crystal	symmetry	method	valley splitting energy at the top of the valence band with the r2SCAN meta-GGA [meV]
monoclinic CdAg₂SiTe₂Se₂	C2	r2SCAN with spin-orbit coupling	0.000
cubic Be₃ZnTe₄	P4̄3m	r2SCAN with spin-orbit coupling	0.000